Zr5Si4 (space group P41212) by rev-vdW-DF2 (remark: not checked against measurements) => Gibbs formation energy at 200 °C, harmonic phonons -0.887 eV atom⁻¹, Gibbs formation energy at 300 °C, harmonic phonons -0.882 eV atom⁻¹, Gibbs formation energy at 400 °C, harmonic phonons -0.878 eV atom⁻¹
Sc5Cl8 (space group C2/m) by optB88-vdW//rev-vdW-DF2 (remark: not checked against measurements; has imaginary modes; open d shells are described poorly without a U) => harmonic formation free energy at 200 °C relative to solid Sc and gaseous Cl2 at 1 bar -1.791 eV atom⁻¹, harmonic formation free energy at 300 °C relative to solid Sc and gaseous Cl2 at 1 bar -1.742 eV atom⁻¹, harmonic formation free energy at 400 °C relative to solid Sc and gaseous Cl2 at 1 bar -1.694 eV atom⁻¹
rutile CoF2 by rev-vdW-DF2 (remark: not checked against measurements; open d shells are described poorly without a U) => harmonic formation free energy at 200 °C relative to solid Co and gaseous F2 at 1 bar -1.521 eV atom⁻¹, harmonic formation free energy at 300 °C relative to solid Co and gaseous F2 at 1 bar -1.470 eV atom⁻¹, harmonic formation free energy at 400 °C relative to solid Co and gaseous F2 at 1 bar -1.420 eV atom⁻¹
W2C (space group Pbcn) by RPBE//rev-vdW-DF2 (remark: not checked against measurements) => Gibbs formation energy at 200 °C, harmonic phonons -0.038 eV atom⁻¹, Gibbs formation energy at 300 °C, harmonic phonons -0.040 eV atom⁻¹, Gibbs formation energy at 400 °C, harmonic phonons -0.043 eV atom⁻¹
cubic SiP2 by optB88-vdW//rev-vdW-DF2 (remark: not checked against measurements) => ΔG_f at T = 200 °C (harmonic, reference states: solid Si, black P) -0.092 eV atom⁻¹, ΔG_f at T = 300 °C (harmonic, reference states: solid Si, black P) -0.090 eV atom⁻¹, ΔG_f at T = 400 °C (harmonic, reference states: solid Si, black P) -0.087 eV atom⁻¹
Mo4P3 (space group Pnma) by rev-vdW-DF2 (remark: not checked against measurements) => ΔG_f at T = 200 °C (harmonic, reference states: solid Mo, black P) -0.556 eV atom⁻¹, ΔG_f at T = 300 °C (harmonic, reference states: solid Mo, black P) -0.554 eV atom⁻¹, ΔG_f at T = 400 °C (harmonic, reference states: solid Mo, black P) -0.551 eV atom⁻¹
Zr3P (space group P42/n) by RPBE//rev-vdW-DF2 (remark: not checked against measurements) => ΔG_f at T = 200 °C (harmonic, reference states: solid Zr, black P) -0.842 eV atom⁻¹, ΔG_f at T = 300 °C (harmonic, reference states: solid Zr, black P) -0.837 eV atom⁻¹, ΔG_f at T = 400 °C (harmonic, reference states: solid Zr, black P) -0.832 eV atom⁻¹
Mo2C (space group Pbcn) by RPBE//rev-vdW-DF2 (remark: not checked against measurements) => Gibbs formation energy at 200 °C, harmonic phonons -0.151 eV atom⁻¹, Gibbs formation energy at 300 °C, harmonic phonons -0.152 eV atom⁻¹, Gibbs formation energy at 400 °C, harmonic phonons -0.154 eV atom⁻¹
Cr23C6-type Ni23B6 by RPBE//rev-vdW-DF2 (remark: not checked against measurements) => Gibbs formation energy at 200 °C, harmonic phonons -0.196 eV atom⁻¹, Gibbs formation energy at 300 °C, harmonic phonons -0.198 eV atom⁻¹, Gibbs formation energy at 400 °C, harmonic phonons -0.200 eV atom⁻¹
Ti8C5 (space group R-3m) by rev-vdW-DF2 (remark: not checked against measurements) => Gibbs formation energy at 200 °C, harmonic phonons -0.793 eV atom⁻¹, Gibbs formation energy at 300 °C, harmonic phonons -0.788 eV atom⁻¹, Gibbs formation energy at 400 °C, harmonic phonons -0.783 eV atom⁻¹
eta2-CuAl by RPBE//rev-vdW-DF2 (remark: not checked against measurements) => Gibbs formation energy at 200 °C, harmonic phonons -0.204 eV atom⁻¹, Gibbs formation energy at 300 °C, harmonic phonons -0.203 eV atom⁻¹, Gibbs formation energy at 400 °C, harmonic phonons -0.201 eV atom⁻¹
Cu3P (space group P63cm) by RPBE//rev-vdW-DF2 (remark: not checked against measurements) => ΔG_f at T = 200 °C (harmonic, reference states: solid Cu, black P) -0.072 eV atom⁻¹, ΔG_f at T = 300 °C (harmonic, reference states: solid Cu, black P) -0.080 eV atom⁻¹, ΔG_f at T = 400 °C (harmonic, reference states: solid Cu, black P) -0.088 eV atom⁻¹